DFT results

* beta-aluminium titanate (Cmcm, no. 63): hybrid DFT (HSE06) E_form -3.16 eV per atom; vs measured: formation enthalpy -629.9 kcal/mol (298 K)
* Ba5Bi2O9Cl2 (R-3m): hybrid DFT (HSE06) computed bandgap 1.90 eV
* RaCdSiTe4 (I-4, no. 82): HSE06+D3 computed E_g^dir 1.07 eV, density 5.98 g cm⁻³, formation energy with respect to competing phases 14 meV atom⁻¹
* NaNi2Te3 (R-3m): DFT (r2SCAN) atomic volume 25.4 A^3/atom
* NaCl-type barium polonide: the RPA on the volume (on PBEsol's orbitals) equilibrium volume V_0 within the random phase approximation (RPA) 44.84 A^3/atom
* Na2UF6 (P-3, no. 147): r2SCAN+U E_form -3.62 eV per atom
* ThS2I2 (C2/m, no. 12): hybrid DFT (HSE06) computed bandgap 3.03 eV
* KSeH (P2_1/m, no. 11): r2SCAN+rVV10 density 2.65 g cm⁻³, formation energy with respect to competing phases -72 meV atom⁻¹, cohesive energy (E_coh) 2.81 eV per atom
* CaInAlTe4 (I-4, no. 82): HSEsol net magnetic moment μ 0.00 μ_B/atom
* CoO (cobalt monoxide) (P6_3/mmc, no. 194): r2SCAN+U density 6.41 g cm⁻³, formation energy with respect to competing phases 57 meV atom⁻¹; vs measured: CoO (fcc, Fm-3m): density 6.45 g/cm³
* Be2BPN4 (Pc, no. 7): hybrid DFT (HSE06) computed bandgap 6.56 eV
* K2NaOsO6 (Fmm2, no. 42): DFT (r2SCAN) density 4.43 g cm⁻³, formation energy with respect to competing phases 38 meV atom⁻¹, cohesive energy (E_coh) 4.22 eV per atom
* TlRu2O4(AsO4) (C2): DFT (r2SCAN) E_form -1.08 eV per atom
* CsAgBr3 (Pm-3m, no. 221): DFT (r2SCAN) atomic volume 31.8 A^3/atom
* TeO3 (tellurium(VI) oxide) (R-3, no. 148), non-spin-polarized: r2SCAN+U E_form -0.99 eV per atom; vs measured: TeO3 (R-3c): formation enthalpy -348 kJ/mol (298 K)
* BaNd2NiO5 (Immm): r2SCAN+U density 7.00 g cm⁻³, formation energy with respect to competing phases -9 meV atom⁻¹
* Pd4Pt3Cu4 (R-3m, no. 166): DFT (r2SCAN) atomic volume 13.9 A^3/atom
* LaYW2C3 (Cm, no. 8): DFT (r2SCAN) net magnetic moment μ 0.00 μ_B/atom
* BaN2 (C2/c): r2SCAN+rVV10 density 5.05 g cm⁻³
* olivine-type Ca2SiSe4: DFT (r2SCAN) density 3.54 g cm⁻³, formation energy with respect to competing phases 1 meV atom⁻¹, cohesive energy (E_coh) 4.26 eV per atom
* orthorhombic lithium iron dioxide (Pmmn, no. 59): DFT (r2SCAN) maximum atomic magnetic moment μ_max 3.75 Bohr magnetons, volume magnetization μ_0M 0.00 T, lowest energy among non-FM spin configurations, referenced to FM -165 meV per magnetic atom; vs measured: LiFeO2 (tetragonal, I41/amd): ordered moment 4.5 μB (for Fe, 77 K)
* GeNF (Pca2_1, no. 29): r2SCAN+rVV10 E_form -1.24 eV per atom
* Bi3O4I (P4/mmm): an optimally tuned hybrid (PBE-based) tuned SR EXX fraction 36.1 %, spread of the WF selected for tuning 2.80 Å²
* Ba2CuO2Cl (R-3m, no. 166): DD-r2SCANH with spin-orbit coupling DD-r²SCANH direct–fundamental gap difference E_g,dir − E_g 0.00 eV